First-principles data

Zr₂PtNiGe₂ [P4̄m2, #115]; PET-OMat-S (machine-learned potential); formation energy -0.9 eV atom⁻¹
Zr₃O₂S [P6₃/mmc, #194]; hybrid DFT (HSE06) (remark: doubtful: it includes the strain energy of another functional's geometry); formation energy -2.1 eV atom⁻¹
HfRh4Zn2Ga [P4/mmm]; hybrid DFT (HSE06); formation energy -1.0 eV atom⁻¹
CdZn₄SeTe₄ [R3m, #160]; PET-OMAD-S+D3(BJ) (machine-learned potential); formation energy -0.3 eV atom⁻¹
ReTe2 [P-6m2]; hybrid DFT (HSE06) (remark: doubtful: it includes the strain energy of another functional's geometry); formation energy 0.1 eV atom⁻¹
Cu₃PSe₄ [P4̄3m, #215]; hybrid DFT (HSE06); formation energy -0.2 eV atom⁻¹
BaCu₂Si [Pmmn, #59]; DFT (r2SCAN); formation energy -0.3 eV atom⁻¹
Sr₂Ca₂Zn₂BiAs₃ [Cm, #8]; DFT-PBEsol; formation energy -0.9 eV atom⁻¹
ZrCuAg [P4/nmm, #129]; DFT (r2SCAN); formation energy 0.0 eV atom⁻¹
FeSbS [Pmn21]; DFT (r2SCAN) (remark: doubtful); formation energy -0.2 eV atom⁻¹
WMoSe₃Te [P3m1, #156]; vdW-DF3-opt2; formation energy -0.5 eV atom⁻¹
SrYAgSe₃ [Cmcm, #63]; optB88-vdW (remark: doubtful: it includes the strain energy of another functional's geometry); formation energy -1.6 eV atom⁻¹